formula & system & theory & remark & result \\
\hline
a-InGaZnO4 (cooling rate 3 K/ps) & O atom (neighbours Ga at 1.86 Å (which has 3 O), Zn at 1.93 Å (4 O), In at 2.15 Å (5 O); 2.1 Å from the defect) at an O vacancy (charge 0; the missing O was bonded to 3 Ga; nearest metals Ga at 1.7 Å, Ga at 1.9 Å, Ga at 2.4 Å, Ga at 2.8 Å and Zn at 3.3 Å), spectrum broadened by 1 eV, photon energies calibrated using the experimental ZnO peak & r2SCAN with a full core hole & such values missed their lab check; a learned potential made the glass & O K-edge absorption onset at a cross section of 0.25 Mb 531.45 eV; intensity-weighted mean energy of the O K-edge absorption (528–548 eV) 538.51 eV; energy position of peak 1 of 3 in the O K-edge X-ray absorption near-edge structure 533.4 eV; energy of the 2nd of 3 maxima in the oxygen K-edge X-ray absorption spectrum 536.2 eV; energy position of peak 3 of 3 in the O K-edge absorption spectrum 545.2 eV \\
reaction 2 Ni(acac)2(g) + 1/2 Si2Cl6(g) + 31/2 H2(g) → Ni2Si(s) + 10 C2H4(g) + 3 HCl(g) + 8 H2O(g) & acac: acetylacetonate & ωB97M(2) with measured sublimation enthalpies and rev-vdW-DF2's formation energy of the solid & the same calculation in ωB97M-V missed its lab check & 298 K reaction enthalpy 2.31 eV \\
bare Mo(110) & reaction Mo(NtBu)2(NMe2)2 → Mo(NtBu)(NMe2)2* + NtBu* (Mo(NtBu)2(NMe2)2 = bis(tert-butylimido)bis(dimethylamido)molybdenum), 1.54 nm² cell & RPBE//r2SCAN+rVV10 & not checked against measurements & E(adsorbed products) − E(separated reactants) -1.39 eV \\
gaseous MoCp2H⁺ & triplet, cation of: bis(cyclopentadienyl)hydridomolybdenum & ωB97X-D3(BJ) & - & shortest distance from the central molybdenum atom to a ligand carbon atom 2.303 Å; longest Mo–C distance from the central atom to a ligand 2.311 Å; Mo–H distance (center to ligand) 1.674 Å; ∠Cp–Mo–Cp 156 °; Cp–Mo–H bond angle 102 ° \\
gaseous LaCp2(SH) & - & PBE0-D3(BJ) & - & min. d(La-C) (central atom–ligand) 2.759 Å; longest La–C distance from central atom to ligand 2.808 Å; d(La-S), centre to ligand 2.733 Å; intrinsic atomic orbital charge on the central La 1.10 e; QTAIM charge on the central La 1.89 e \\
amorphous indium gallium zinc oxide with an atomic ratio of In:Ga:Zn = 1:1:2 & In atom (bonded to 5 O; 3.93 Å from the defect) at an O vacancy (charge 0; the missing O was bonded to 1 In, 1 Ga and 2 Zn; nearest metals Zn at 1.8 Å, Ga at 2.1 Å, In at 2.5 Å, Zn at 2.6 Å and Zn at 2.9 Å) & r²SCAN & not checked against measurements; a learned potential made the glass; with the core hole its sign may differ & initial-state In 1s core-level binding energy shift relative to the In average in the defect-free film 0.12 eV; initial-state indium 1s core-electron binding energy minus that of the same atom without the defect -0.04 eV \\
gaseous GeBr3I & name: tribromoiodogermane & ωB97M-V without VV10//ωB97X-D3(BJ) & not checked against measurements & static electronic polarizability (α_xx + α_yy + α_zz)/3 19.4 Å³ \\
the reaction MoBr2* → MoBr* + Br* on Si-terminated tetragonal MoSi2(112) precovered with 12.1 O per nm² & 1.24 nm² cell & RPBE//rev-vdW-DF2 & the surface itself rearranges; a bond is so stretched that an adsorbate may be little more than its pieces; the layer has a lower arrangement that the search missed; the saddle has no imaginary mode on a rigid slab; may include a further rebuilding of the surface & barrier height from the adsorbed reactant to the transition state 0.90 eV \\
two-atom system of uncharged P and Ag in free space & lowest-energy state found, zero impact parameter, as a function of c.m. collision energy & scalar-relativistic CCSD(T) & not checked against measurements & r_min at 1000 eV 0.546 Å; r_min at 3000 eV 0.3723 Å \\
amorphous In-Ga-Zn oxide (In:Ga:Zn = 2:3:1) & O atom (bonded to 2 Ga and 1 Zn at 1.84 to 1.87 Å), defect-free, quenched sample 2 & r²SCAN & such values missed their lab check; a learned potential made the glass & oxygen-17 quadrupolar coupling C_Q 5.57 MHz; electric field gradient asymmetry parameter 0.45 \\
amorphous indium gallium zinc oxide with an atomic ratio of In:Ga:Zn = 5:1:3 & Zn atom (bonded to 3 O; to 4 O without the defect; 2.56 Å from the defect) at an O vacancy (charge +2; the missing O was bonded to 3 In and 1 Zn; nearest metals In at 2.3 Å, In at 2.3 Å, Zn at 2.6 Å, In at 2.6 Å and In at 3.7 Å) & LAK on r2SCAN geometries & such values missed their lab check; a learned potential made the glass & C_Q(⁶⁷Zn) 41.7 MHz \\
hydroxylated (101) surface of α-cristobalite SiO2, 4.9 OH nm⁻², all single silanols & reaction O-SiPh(OMe)2* + H → O-SiPh(OMe)* + MeOH (ligand's removal by a hydrogen atom; following O-H* + SiPh(OMe)3 → O-SiPh(OMe)2* + MeOH; the grafted Si is bonded to one O of the surface), slab model with a 1.63 nm² lateral cell & rev-vdW-DF2//r2SCAN+rVV10 & not checked against measurements & reaction energy from separated reactants to separated products 0.80 eV \\